Calculated properties

- cubic MnZn₁₂ (Im3̄, #204): HSE12s magnetic moment 0.31 μB per atom
- scheelite LuNbO₄ (I4₁/a, #88): MACE-MPA-0 (machine-learned potential) (remark: doubtful: the cell is unstable against strain in DFT) second-order elastic constant C11 271.7 GPa, second-order elastic constant C12 123.7 GPa, second-order elastic constant C13 72.14 GPa, second-order elastic constant C33 209.1 GPa, second-order elastic constant C44 35.02 GPa
- tetragonal MgPd₄Ag₄ (I4/mmm, #139), -1.5% biaxial strain in the (110) plane: mTASK density of states within about 0.2 eV of the Fermi energy 0.285 states/eV per atom
- hexagonal Ti₃Co₃Ge₂Si (P6̄2m, #189), -1% uniaxial strain along [11-20]: DFT (PBEsol) lattice parameter a 6.070 Å, lattice parameter c 3.674 Å, D_calc 7.034 g cm⁻³, mean distance to the closest neighbouring atom 2.417 Å, minimum first-shell distance around Co 2.326 Å, distance from Co to its farthest first-shell neighbor 2.906 Å